First-principles data

compound	symmetry	case	method	remark	result	lab value
LaMg2Si2	I4/mmm	-	SevenNet-l3i5 (machine-learned potential)	-	volume 21.7 Å³/atom	-
RuCu3	Cmmm	-	vdW-DF2	-	density of states within about 0.2 eV of the Fermi level 0.433 states/eV per atom	-
W3V	P4/mmm	-	LDA	-	bulk modulus 310 GPa	-
CaAl4As4Se	R3m	-	PET-OMat-S (machine-learned potential)	without LO-TO splitting	highest zone-center phonon frequency 384 cm-1	-
ZrSnTe	P4/nmm	-	MS0	-	density of states within about 0.2 eV of the Fermi level 0.242 states/eV per atom	-
GaAl3N4	R3m	(0001)-plane biaxial strain: +2%	BEEF-vdW	-	energy relative to the unstrained cell 11.96 meV/atom; mean in-plane stress, positive in tension 8.547 GPa	-
VSiC2	R3m	-	r2SCAN	-	density 3.920 g/cm³; mean distance to the nearest neighbour 1.905 Å; lattice constant a 3.095 Å; lattice constant c 15.79 Å; mean distance from the V site to its 4 nearest neighbours 1.956 Å	-
CsAu	Fm-3m	-	ωB97X	-	calculated band gap 6.12 eV	CsAu (CsCl type, Pm-3m): optical gap = 2.6 eV (298 K)
Y2InGaN4	Amm2	-	PBEsol	-	hole mass (harmonic mean over directions) 1.649 m_e; shear modulus (Hill average) 33.92 GPa; Young's modulus (Hill average) 93.52 GPa; highest zone-centre vibration of the computed cell 588.1 cm⁻¹; Poisson's ratio (Hill average) 0.378; longitudinal speed of sound in a polycrystal 5.570 km/s	-
Y4CuZn	P4/mmm	-	r2SCAN+D3(BJ)+SOC	-	volume 25.4 Å³/atom	-
Ag2HgBr2I2	P1	+1.5% biaxial strain in the (010) plane	revM11	-	calculated smallest direct gap 6.688 eV	-
FrAgCu2TeSe	Cm	1/1 SL	r2SCAN	-	volume 34.6 Å³/atom	-